{"formula": "Zn2SO", "sg": "P4/mmm", "xc": "r²SCAN", "remark": "doubtful: the gap is so narrow that the bands may be inverted", "average electron effective mass [mₑ]": 0.26}
{"formula": "Sn2ZrS6", "sg": "C2/m", "case": "2D form, 1-layer slab", "xc": "r²SCAN+D3(BJ)", "average electron effective mass [mₑ]": 0.71}